Formula & Symmetry & Case & Method & Work function [eV] \\
\hline
ordered Hf0.5Zr0.5Si2(010) & Amm2, No. 38 & t_film = 5.5 Å & GGA-PBE & 4.5 \\